Simulation summary

According to HSE06, Sc3MoN4 (P2/c) has a calculated least direct gap of 1.46 eV. At the HSE06 level, orthorhombic Cu1 Sb1 Se1 Te1 (Pnma) shows a calculated band gap of 1.14 eV. At the HSEsol level, monoclinic Cs1 Cu1 Se4 Ti1 Zn1 (Pc) shows a calculated band gap with spin-orbit coupling of 2.64 eV and an energy above competing phases of 40 meV/atom. According to r2SCAN+rVV10, YBiO3 (P4/nmm) has a bulk modulus of 67 GPa. According to r²SCAN, tetragonal Mg1 P2 Sn1 (P-4m2) has a magnetic moment of 0.00 μB/atom. According to Boltzmann equation in PET-MAD, on a structure that the potential relaxed and DFT didn't, triclinic B6 Cu6 In1 Se6 (P-1) (temperature: 300) has a mean width of the phonons, as a share of their frequency, at 300 K by the Boltzmann equation in a learned potential of 10.70 %. At the r²SCAN level, the rhombohedral Co3 Mn1 Y2(10-11) surface (R-3m) shows a surface energy of 1.49 J/m2. According to r2SCAN+rVV10, beta-indium(III) selenide has a density of 6.09 g/cm³, an energy above competing phases of 14 meV/atom and a cohesive energy of 3.34 eV/atom. Experimentally, In2Se3 (hexagonal) has a density of 5.8 g/cm³ (298 K). Experimentally, In2Se3 (phase not stated) has a cohesive energy of 3.05 eV per atom (heats of formation). At the HSE06+D3 level, WTeSe (C2/m) shows a density of 9.95 g/cm³ and an energy above competing phases of 32 meV/atom. At the Boltzmann equation in PET-MAD, on a structure that the potential relaxed and DFT didn't level, monoclinic Y2W3O12 (yttrium tungstate) (C2/c) (temperature: 300) shows a share of the lattice thermal conductivity that is tunnelling between modes at 300 K by the Boltzmann equation in a learned potential of 35.43 %, a share of the heat-carrying phonons' scattering that is by four-phonon collisions at 300 K by the Boltzmann equation in a learned potential of 9.8 %, a free path beyond which half of the heat is carried at 300 K by the Boltzmann equation in a learned potential of 4.4 nm, a lattice thermal conductivity along a at 300 K by the Boltzmann equation in a learned potential of 1.36 W/(m K), a lattice thermal conductivity along b at 300 K by the Boltzmann equation in a learned potential of 1.37 W/(m K) and a lattice thermal conductivity along c at 300 K by the Boltzmann equation in a learned potential of 1.30 W/(m K). At the r2SCAN+rVV10 level, the tetragonal As4 Cu1 Ga1 Si2(2 1 3) surface (I-4) (remark: perhaps lowered by a distortion) shows a surface energy of 1.03 J/m2. At the HSE06 with spin-orbit coupling where it matters level, orthorhombic Li1 Sb1 Sr1 (Pnma) (carriers: electrons) shows an electron effective mass of 0.41 m_e. At the r2SCAN+rVV10 level, tetragonal Ga1 Ge1 Re1 (P4/nmm) shows a formation energy of -0.07 eV/atom. At the r²SCAN level, hexagonal ordered Ga0.5Al1.5Se3 (P6) shows a bulk modulus of 10 GPa. At the r²SCAN level, the monoclinic Be3 O7 Si2(1 0 3) surface (P21) shows a surface energy of 0.77 J/m2. At the r²SCAN level, the hexagonal N5 Ta1 Ti4(10-13) surface (P63/mmc) shows a surface energy of 2.31 J/m2. According to r²SCAN, rhombohedral C3 Hf4 N1 (R-3m) has a bulk modulus of 252 GPa. At the GW (G0W0@r2SCAN) level, wurtzite aluminum arsenide (P63mc) (start: r²SCAN) shows a calculated band gap of 2.77 eV. Experimentally, AlAs (F-43m) has a band gap of 2.2 eV (0 K). According to r2SCAN+rVV10, the (100) surface of Mg3VS4 (Pm-3m) has a surface energy of 0.71 J/m2. According to r²SCAN, the tetragonal Co1 Cu2 Ga2(1 1 0) surface (I4/mmm) has a work function of 4.78 eV. According to r²SCAN, hexagonal N4 Nb1 Ti3 (P63/mmc) has a phonon-limited resistivity at 300 K along the best direction in r2SCAN of 47.28 μΩ cm, a ratio of the highest to the lowest resistivity by direction in r2SCAN of 1.15, a phonon-limited resistivity at 77 K by Ziman's formula in r2SCAN of 3.99 μΩ cm, a rise of the phonon-limited resistivity with temperature at 300 K in r2SCAN of 0.433 % per K, a Drude lifetime of the electrons at 300 K in r2SCAN of 5.1 fs and a plasma energy in r2SCAN of 4.30 eV. At the AMSET without the carriers' screening of phonons (r2SCAN's bands fitted to HSE06's, with spin-orbit coupling) level, orthorhombic Ag1 As1 Na1 Sb1 (Pna21) (temperature: 900, bands: hse06, carriers: electrons, doping: 19) shows a rate at which polar phonons scatter electrons in the pure crystal at 900 K of 90.1 per ps and a Seebeck coefficient with 10¹⁹ electrons per cm³ at 900 K by AMSET of -442 μV/K. At the r²SCAN level, GaAl6 (Pbcm) shows a magnetic moment of 0.00 μB/atom. At the r²SCAN level, rhombohedral Au1 K1 Pt1 Sb2 Ti1 (R3m) shows a calculated band gap of 0.00 eV.